Crystal  Symmetry  System  Theory  Remark  Result
InGaZnO4  P2/m, no. 10  Zn(Ga)–N(O), Ga and Zn ordered in rows, charge +1, spin 1/2, on the O site with 2 Ga and 2 Zn at a mean 1.99 Å, about Cs symmetry, nucleus: Ga with 3 O at 1.84 Å and 1 N at 1.88 Å, 1.88 Å from the atom with the most spin  PBEsol on HSE06 geometries  this charge is never the stable one  nuclear quadrupole coupling constant (NQCC) of gallium-69 15.4 MHz; ∫(ρ↑ − ρ↓) dV over the atom's Voronoi cell 0.003 electrons
wurtzite GaN  P63mc  F on N's site next to a vacancy of Ga, charge +2, spin 3/2, about Cs symmetry, nucleus: Ga with 4 N at 1.93 to 1.94 Å, 1.93 Å from the atom with the most spin, mean of 2 alike, the lower in isotropic coupling's size of 2 such  HSE  a state with opposed spins is lower; the ground state is unsure  nuclear quadrupole coupling constant (NQCC) of gallium-69 11.7 MHz; EFG asymmetry parameter η 0.35; ∫(ρ↑ − ρ↓) dV over the atom's Voronoi cell -0.004 electrons; s contribution to the site's PAW-sphere spin magnetisation -0.006 electrons; p-orbital spin population in the atom's PAW sphere -0.011 electrons; d contribution to the site's PAW-sphere spin magnetisation 0.010 electrons
beta-Ga2O3  C2/m  Mn on Ga's site, charge 0, spin 2, on the Ga site with 6 O at a mean 2.00 Å, about C1 symmetry, nucleus: Ga with 4 O at 1.81 to 1.87 Å, 3.35 Å from the atom with the most spin  PBEsol on HSE06 geometries  -  nuclear quadrupole coupling constant (NQCC) of gallium-69 -16.6 MHz; ∫(ρ↑ − ρ↓) dV over the atom's Voronoi cell 0.008 electrons